First-principles data

According to r2SCAN on HSE06 geometries, Sc on Al's site next to a vacancy of N in wurtzite AlN [P63mc] (charge -1, spin 1, about Cs symmetry) has a total aluminum spin population of 0.90 electrons, a total nitrogen spin population of 0.44 electrons and a total scandium spin population of 0.66 electrons.

According to HSE06 hybrid DFT, carbon at the oxygen position adjacent to silicon at the aluminum position in α-Al2O3 (charge +2, spin 1/2, about C1 symmetry) has a total aluminum spin population of 0.09 electrons, a total carbon spin population of 0.69 electrons, a total oxygen spin population of 0.22 electrons and a total silicon spin population of 0.00 electrons.